compound	system	theory	remark	passivation reaction energy (negative if exothermic) exchanging atoms with F2 molecules (Fermi level at mid-gap of Al0.25Ga0.75N) [eV]	passivation reaction energy (negative if exothermic) from HF, releasing 1/2 H2 (Fermi level at mid-gap of Al0.25Ga0.75N) [eV]
N dangling bond back-bonded to two Si with F added, near the interface of Si3N4 with the polar faces of Al0.25Ga0.75N	4.6 Å into the amorphous Si3N4 from interface 2, the N face, (000-1), of Al0.25Ga0.75N against Si3N4	HISS	one site in one model; the site was built around H, so may be tight; a lower structure may be missing; the passivant doesn't stay bonded at the defect; the defect moves or rebonds away from this site; not checked against measurements	-1.46	1.58